Calculated properties

| formula | space group | functional | formation enthalpy [eV per atom] |
|---|---|---|---|
| ZrPt2Cu | Pmmn | DFT-r2SCAN | -0.9 |